rhombohedral Ta2Si3C2Ge3 (R3m) | DFT (r2SCAN) | density of states within about 0.2 eV of the Fermi level 0.519 states/eV per atom
monoclinic InBiSb2S3Te3 (Cm), Cm order with 67% unlike pairs | HSE06+D3(BJ) | onset of strong absorption (10 per μm) 1.169 eV | reflectance at 589 nm 52.15 % | refractive index at 589 nm 5.173 | extinction coefficient at 589 nm 2.268 | refractive index at 193 nm 1.221 | extinction coefficient at 193 nm 1.693